According to DFT-PBEsol, Ge2BiSbS6 in Cm has an energy of formation of -0.28 eV per atom.
At the TM level, Co3 Ni1 V2 in C2, No. 5 (remark: doubtful) shows an energy of formation of -0.10 eV per atom.
At the DD-PBE0 level, Bi1 Sb1 Sc2 Se6 in Cm, No. 8 (remark: doubtful: the k-points may have missed a band edge, or a crossing of bands) shows a theoretical band gap of 1.38 eV.
According to PET-MAD-S 1.6 (machine-learned potential), Au1 La1 Pd1 Sn2 in P4/nmm, No. 129 (uniaxial strain ε = +1.5% along [110]) has a volume of 23.4 Å³ per atom.
At the DFT (LDA) level, Al1 Ga1 Te2 in Cm, No. 8 shows a hole mass (harmonic mean over directions) of 0.266 m_e.
According to DFT-HSE06, Br1 Ca3 Cl2 P1 in P4/mmm, No. 123 has a theoretical band gap of 2.66 eV.
At the v2-sregTM level, Cd1 Mg1 S1 Te1 in I-4m2, No. 119 (under an applied pressure of 4 GPa) (remark: doubtful: the average over energy may be far from the value at the Fermi level itself, and can even change the other way) shows a density of states within about 0.2 eV of the Fermi level of 0.056 states/eV per atom.
At the AM05 level, Co8 Mn4 Ta3 V1 in Pm-3m, No. 221 (+1.5% (111) biaxial strain) shows a density of states within about 0.4 eV of the Fermi level of 0.855 states/eV per atom, a spin polarisation near the Fermi level of 12.12 % and a largest spin moment on one atom of 3.296 μB.
At the PET-OMat-S (machine-learned potential) level, Zr2SeS in Ama2 shows a volume of 19.5 Å³ per atom.
According to DFT-PBEsol, Mo4 Ni3 Ru3 in P3m1, No. 156 has a lattice constant a of 2.689 Å, a lattice constant c of 21.52 Å, a density of 10.63 g/cm³ and a mean distance to the nearest neighbour of 2.587 Å.
At the SCAN+rVV10 level, Ca1 Ir1 S6 Sr2 in P2<sub>1</sub>/c, No. 14 (remark: doubtful: it includes the strain energy of another functional's geometry) shows an energy of formation of -1.46 eV per atom.
According to DFT-HSE06, C1 La1 Si2 Ta2 in P4/mmm, No. 123 (remark: doubtful: it includes the strain energy of another functional's geometry) has an energy of formation of -0.69 eV per atom.